AgCo(SO4)2 (P-1, No. 2)
functional: r2SCAN+U
bulk modulus B: 44 GPa

Sr7Ca5 (Cmmm, No. 65)
functional: r2SCAN
dNN(Ca–Ca): 3.88 angstrom
Sr–Ca nearest-neighbor distance: 3.95 angstrom
dNN(Sr–Sr): 4.12 angstrom

Ba2Sr2Mg3 (R-3m)
functional: r2SCAN
unscreened Drude plasma energy: 2.25 eV
lowest bare plasma energy over all polarisations: 2.12 eV
energy of the lowest plasmon mode: 7.54 eV
plasmonic quality factor −ε1/ε2 at 633 nm: 0.45
solar absorptivity of the opaque material: 39 %
luminous transmittance T_lum for a 10 nm thin film: 46 %

K4RaU3O12 (R-3m)
functional: r2SCAN shifted to the HSE06 gap with spin–orbit coupling
long-wavelength refractive index: 1.90
high-frequency relative permittivity: 3.63
n at 589 nm: 1.95
double refraction at long wavelengths: 0.023
optical birefringence at 589 nm: 0.023
Abbe's number: 26

Ba2BiCu2S5 (C2/m)
functional: r2SCAN
ρλ along the worst axis: 490 ×10⁻¹⁶ Ω m²

Co2Pd3Pt (C2/m, No. 12)
functional: r2SCAN
calculated E_gap: 0.00 eV

KPtF6 (R-3)
functional: r2SCAN
Pt–F nearest-neighbor distance: 1.90 angstrom
K–F nearest-neighbor distance: 2.83 angstrom

FeBPO4(OH)2 (P3_221, No. 154)
functional: r2SCAN+U
atomic volume: 9.4 A^3/atom

SrCaCrF7 (Pnma, No. 62)
functional: r2SCAN+U
calculated Eg (direct): 4.15 eV

AgGaSeS (Cc, No. 9)
functional: r2SCAN shifted to the HSE06 gap
calculated blueshift of the absorption onset from the bandgap: 0.14 eV
photon energy hν at the 10 per micron onset of direct absorption: 3.10 eV
direct contribution to the absorption coefficient at 589 nm: 1.7 per μm
ideal solar conversion efficiency of a 0.5 micron thick PV cell without phonon-assisted absorption: 22.5 %

Rb2Cu2TiS4 (P4_2/mcm, No. 132)
functional: r2SCAN
average Bader charge of Rb: 0.82 e
average Bader charge of Cu: 0.47 e
average Bader charge of Ti: 1.70 e
average Bader charge of S: -1.07 e

Sc2PoS2 (Immm)
functional: r2SCAN+rVV10
n(Sc 3d) per atom summed over filled states: 1.7
n(Po 6p) per atom summed over filled states: 4.6
VBM-referenced center of mass of the occupied Po 6p partial DOS: -1.87 eV
n(S 3p) per atom summed over filled states: 4.8
VBM-referenced center of mass of the occupied S 3p partial DOS: -3.51 eV